DFT results

Task: estimate the GGA-PBEsol result for Au2In2La(100) surface (I4/mmm) (6.5 Å slab).
Answer: calculated VBM–CBM gap 0.0 eV

Task: estimate the LDA result for Ni4Pd(100) surface (C2/m) (10.8 Å slab).
Answer: vacuum work function 4.9 eV

Q: What does r²SCAN give for the (100) surface of HfO2 (P42/nmc) (8.9 Å film) (remark: doubtful: the cell's symmetry or starting geometry may have kept it from a lower structure)?
A: The surface formation energy is 1.7 J m-2.

Q: What does MACE-MPA-0 (machine-learned potential) give for an oxygen atom occupying a nitrogen lattice site in Al3NP2 (Imm2) (substitution level 1/9)?
A: The substitutional energy is -2.3 eV.

Q: What does GGA-PBEsol give for a germanium atom occupying an oxygen lattice site in hexagonal LiO (substitution level 1/16)?
A: The substitutional energy is -1.7 eV.

Task: estimate the optPBE-vdW result for Ag2Co2Cu(001) surface (C2/m) (16.6 Å slab).
Answer: N(E) within ~0.2 eV of EF 1.160 states/eV per atom, spin polarization ratio near the Fermi energy -72.80 % and maximum spin magnetic moment on a single atom 1.683 μ_B

Q: What does r2SCAN+D3(BJ) give for a niobium atom occupying an antimony lattice site (site 2 of 4) in Sb8Te3 (R-3m) (doped with 4.17% niobium)?
A: The lattice parameter a is 4.314 angstrom, the c-axis lattice parameter is 62.66 angstrom, the average distance from the dopant site to its 3 nearest neighbors is 2.872 angstrom and the lattice volume change on a per-atom basis is -2.715 %.

Task: estimate the r²SCAN result for O8Sr3Ta2 (R-3m).
Answer: electron effective mass 0.44 m_e

Task: estimate the LDA+U result for a 2D sheet of I3Pu (Cmcm) (2 layers thick).
Answer: maximum spin magnetic moment on a single atom 4.903 μ_B

Task: estimate the PET-OMAD-S (machine-learned potential) result for Pd3Sc2Zr (P4/mmm).
Answer: single-crystal elastic constant C44 46.94 GPa, Voigt-Reuss-Hill Poisson ratio ν_VRH 0.389, longitudinal wave velocity of the polycrystalline aggregate 4.452 km s⁻¹, isotropic aggregate VS 1.898 km s⁻¹ and Debye temperature from elastic constants 245.7 K

Q: What does rev-vdW-DF2 give for S6SnTiV (R3)?
A: The N(E) within ~0.2 eV of EF is 0.292 states/eV per atom.

Task: estimate the rSCAN result for BiSbSn2Te5(010) surface (Cm) (9.3 Å slab).
Answer: ionization potential 4.6 eV

Task: estimate the LDA result for a neutral interstitial lithium atom in Ba3ClInS4 (I4/mcm) (36-atom supercell, elemental reference states) (remark: doubtful: it includes the strain energy of another functional's geometry).
Answer: ΔEf 0.2 eV

Task: estimate the r²SCAN result for LaPSY (R3m).
Answer: calculated VBM–CBM gap 0.0 eV

Q: What does r²SCAN give for a platinum atom occupying a germanium lattice site in kesterite Cu2GeS4Zn (substitution level 1/4)?
A: The lattice parameter a is 5.344 angstrom, the c-axis lattice parameter is 10.38 angstrom, the average distance from the dopant site to its 4 nearest neighbors is 2.311 angstrom and the lattice volume change on a per-atom basis is 0.000 %.

Q: What does r²SCAN give for the (100) surface of Hf2Ir (I4/mmm) (4.9 Å film)?
A: The mean nearest-neighbour (NN) spacing is 2.731 angstrom, the z_max − z_min of the slab's atomic positions is 3.183 angstrom and the minimum atomic pair distance r_min is 2.710 angstrom.

Q: What does LDA give for a neutral aluminum-site vacancy (next to 1 Ag, 6 Al and 4 Ni) in AgAl6CuNi2 (P3m1) (40-site supercell)?
A: The N(E) within ~0.4 eV of EF is 0.226 states/eV per atom.

Q: What does BEEF-vdW give for AgRh2Sn2(101) surface (P4/mbm) (11.4 Å slab)?
A: The N(E) within ~0.2 eV of EF is 0.484 states/eV per atom.

Task: estimate the HSE result for a zinc atom occupying a copper lattice site in AlCuSe2 (P4_2/m) (substitution level 1/8) (remark: doubtful: the cell's symmetry or starting geometry may have kept it from a lower structure).
Answer: average distance from the dopant site to its 2 nearest neighbors 2.658 angstrom

Q: What does r²SCAN give for Al5InN5P (Cm)?
A: The calculated max. energy gap near EF is 0.289 eV and the calculated HOMO-LUMO gap is 0.289 eV.

Task: estimate the GGA-PBEsol result for a neutral nitrogen-site vacancy in CNZr6 (P-31c) (32-atom supercell, elemental reference states).
Answer: ΔEf 4.2 eV

Task: estimate the r²SCAN result for As2Ni3Sb2(010) surface (P2_1/c) (9.5 Å slab).
Answer: mean nearest-neighbour (NN) spacing 2.372 angstrom, z_max − z_min of the slab's atomic positions 8.312 angstrom and minimum atomic pair distance r_min 2.279 angstrom

Q: What does r2SCAN+SOC give for MnIr3 (P-6m2)?
A: The N(E) within ~0.2 eV of EF is 0.875 states/eV per atom.

Task: estimate the LDA result for Cu5Ge(100) surface (C2/m) (3.8 Å slab).
Answer: N(E) within ~0.2 eV of EF 0.362 states/eV per atom